First-principles data

## (10$\bar{1}$1) Ca2 Cu1 Ni3 Si2 surface (#156), outermost layer a half-occupied layer of Ni, subsurface Cu
DFT (r2SCAN) results
work function: 3.56 eV

## RbIn5S8 (C2/m), Ba on Rb's site
hybrid DFT (HSE06) results
transition level above valence band (+1/0): 2.33 eV
transition level below conduction band (+1/0): 0.00 eV

## Cu1 F1 H1 O1 (#14)
r2SCAN+rVV10 results
calculated layer band gap: 1.29 eV
calculated layer least direct gap: 1.31 eV

## cubic BAs (#216), v$_\text{B}$–As$_\text{B}$ complex
hybrid DFT (HSE06) results
remark: shallow levels aren't counted
highest stable charge: 1 e
lowest stable charge: -1 e

## Ba1 Cu1 Se3 Y1 (#63), point defect F$_\text{Se}$, 8f site, fractional coordinates 0, 0.36, 0.56
r2SCAN+rVV10 with HSE06 band edges results
transition level above valence band (+1/0): 1.74 eV
transition level below conduction band (+1/0): 0.04 eV

## Ru1 V3 Zr2 (#194), point defect Va$_\text{Ru}^{×}$, in the ruthenium-rich limit
DFT (r2SCAN) results
formation energy: 4.44 eV

## farringtonite (Mg$_{3}$(PO$_{4}$)$_{2}$), (0 0 1) face, outermost layer a half-occupied layer of Mg, subsurface O
DFT (r2SCAN) results
filled surface states above valence top: 0.87 eV
empty surface states below conduction bottom: 0.83 eV
tensile surface stress averaged over directions: -1.1 N/m

## Hf1 O4 Zr1 (#7), Ti$_\text{Hf}$–F$_\text{O}$ complex, ordered mixed crystal
hybrid DFT (HSE06) results
transition level above valence band (+2/+1): 0.54 eV
transition level below conduction band (+2/+1): 5.05 eV
transition level above valence band (+1/0): 3.36 eV
transition level below conduction band (+1/0): 2.22 eV
transition level above valence band (0/-1): 4.82 eV
transition level below conduction band (0/-1): 0.77 eV